* interstitial H near the interface of Si3N4 on GaN(1-100), 4.6 Å into the amorphous Si3N4 from interface 2, bonded to 1 N at charge +1, bonded to 1 Si at charge -1: r²SCAN (remark: one site in one model; one charge is only metastable; the same calculation in HSE06 missed its lab check) (+1/0) charge transition level above the VBM of GaN 5.31 eV, (+1/-1) charge transition level above the VBM of GaN 3.20 eV
* oxygen vacancy near the HfO2/GaN(0001) interface, 4.7 Å into amorphous HfO2 from interface 2 (N face, (000-1), of GaN), site bonded to 3 Hf: HSE (remark: one site in one model; one charge is only metastable; this method missed its lab check) (+1/0) charge transition level above the VBM of GaN 3.24 eV, energy from the +1/0 defect transition level up to the GaN CBM -0.03 eV, defect level (+1/0) above EV of a-HfO2 4.16 eV, trap level (+1/0) below EC of a-HfO2 1.40 eV